| crystal | space group | theory | electron density of states mass [m_e] | effective density of conduction states at 300 K [per cm³] | distance to the next conduction band [eV] | hole mass [m_e] | hole density of states mass [m_e] | effective density of valence states at 300 K [per cm³] |
|---|---|---|---|---|---|---|---|---|
| silver indium titanium telluride Ag3InTiTe4 | P-43m | r²SCAN+rVV10 | 6.1 | 3.8e+20 | 0.16 | 1.0 | 2.5 | 1e+20 |